Calculated properties

| Compound | Symmetry | Theory | Volume per atom [Å3/atom] |
|---|---|---|---|
| Si$_{6}$V$_{5}$W$_{5}$ | Cm | PBE | 13.9 |